Simulation summary

Cs₂SnPbI₆ [P4/m, #83] was studied in PET-MAD-S 1.6 (machine-learned potential), where its enthalpy of mixing ΔH_mix from the P4/mbm end members CsSnI₃ and CsPbI₃ equals 1.633 meV/atom.